Computed values

According to DFT (LDA), a (10-10)-oriented surface of trigonal FePdTe2 (space group #164) (10.3 Å thick film) has a net magnetic moment of 0.46 μB/atom.

At the DFT-HSE06 level, rhombohedral BaO3Sr3 (space group #160) (remark: doubtful: it includes the strain energy of another functional's geometry) shows an energy of mixing from Ba4O3 and Sr4O3 in the P-43m structure of 8.507 meV/atom.

According to DFT-HSE06, a (10-10)-oriented surface of hexagonal Cd3SSeTe (space group #186) (3.8 Å thick film) has a theoretical smallest direct gap of 2.260 eV.

At the DFT-r2SCAN level, orthorhombic Cu3Ga8Pd2 (space group #65) (remark: doubtful: the k-mesh, or the interpolation on it, may be too coarse) shows a lattice constant a of 8.167 Å, a lattice constant b of 12.33 Å and a lattice constant c of 4.058 Å.

At the DFT-HSE06 level, P substituting for B in Rh6BSn4 (space group P63/mmc) (1 in 4) shows a substitution energy of 0.16 eV.

According to DFT-PBEsol, a (11-20)-oriented surface of hexagonal CMo2Ta (space group #194) (4.5 Å thick film) has a work function of 4.00 eV.

At the DFT (LDA) level, monoclinic GaIn3Se2Te2 (space group #6) (remark: doubtful: the gap is so narrow that the bands may be crossed or inverted) shows a theoretical band gap of 0.12 eV.

At the DFT-r2SCAN level, tetragonal AlNNiO (space group #129) shows a bulk modulus of 174 GPa.

At the DFT-r2SCAN level, a neutral Na vacancy (11-fold site) in Na4BaAs2 (space group R-3m) (28-atom cell) shows a mean outward shift of the defect site's first shell of neighbours of -0.151 Å and a largest shift of a host atom of 0.865 Å.

At the DFT-PBEsol level, P_Se (next to 3 Cd and 3 Pb) in monoclinic CdPb4Se2Te3 (space group #8) (site fraction 1/6) shows a substitution energy of 1.64 eV.

At the r²SCAN+SOC level, a 2D form of Mo3NS5Se6Ta3 (dopants on mutually distant sites) (remark: doubtful) shows a work function of 5.95 eV.

According to r²SCAN+SOC, V_In^0 in orthorhombic AgIn2Sr (space group #63) (periodic cell with 32 atoms) has a density of states within about 0.4 eV of the Fermi level of 0.388 states/eV per atom.